According to r²SCAN+rVV10, a gain peak (mostly the O-H stretch of weakly hydrogen-bonded OH bonded to Si) in the infrared difference spectrum (after less before, reacting groups only, field normal to the surface, 20 cm-1 line width) of the step Y-O-H* + HfCl4 → Y-O-HfCl3* + HCl (earlier: YCp3 binds at O-H and loses Cp as CpH, then H2O replaces the grafted group's Cp with OH, releasing CpH (twice)) on Q³ α-cristobalite SiO₂(101) surface (4.9 SiOH nm⁻²) (in-plane cell area of 1.6 nm²) (remark: such values missed their lab check in r2SCAN+rVV10; one OH had gained or lost an atom beforehand, which the equation doesn't show; noisy force constants; the product may have lower forms) has an ω_harm of 3754 1/cm.